[DFT-PBEsol] HgCaC4N4S4 [I-4] (remark: doubtful: two programs disagree under PBEsol): atomic volume = 20.5 Å3/atom
[DFT-PBEsol] La2Ge2Se [R-3m], at 4 GPa: atomic volume = 23.7 Å3/atom